First-principles data

Compound & Symmetry & Case & Functional & Remark & Result \\
\hline
CoFeTiV & F-43m & - & r2SCAN & doubtful & lattice constant a 5.867 Å \\
Pt2ScY & Fm-3m & - & HSE06 & doubtful: it includes the strain energy of another functional's geometry & formation energy -1.32 eV/atom \\
Ga7P6Sb & R3m & neutral point defect V_Ga (site 6 of 7), 42-atom supercell, referenced to the pure elements & r2SCAN & - & formation energy 4.19 eV \\
FeGeOSe & Pca2_1 & two-dimensional structure, 1-layer-thick film & HSEsol & not the ground state & electron affinity 3.53 eV \\